the study of doping limits (r²SCAN+rVV10, against HSE06's band edges) gives NaCdIn₃(P₂S₆)₃ (#146) an E_CBM − E_pin for n-type doping of 0.93 eV.
the study of doping limits (r²SCAN, against HSE06's band edges) gives YBiV2O8 (I-4m2) an E_CBM − E_pin for n-type doping of 0.40 eV.
the study of doping limits (r²SCAN+rVV10, against HSE06's band edges) gives Te₄O₉ (#148) an E_CBM − E_pin for n-type doping of 0.48 eV and a p-type Fermi-level pinning energy above the valence-band maximum of 1.02 eV.
the study of doping limits (r²SCAN+rVV10, against HSE06's band edges) gives Ga₅AlSb₅As (#156) an E_CBM − E_pin for n-type doping of -0.26 eV and a p-type Fermi-level pinning energy above the valence-band maximum of -0.90 eV.